Computed values

O at the Σ13 (510)[001] symmetric tilt grain boundary in fcc Cu, most stable interstitial site, one solute atom per 0.98 nm²; r2SCAN meta-GGA (remark: this method missed its lab check); solute binding energy relative to an interstitial site in bulk Cu, negative if bound -1.34 eV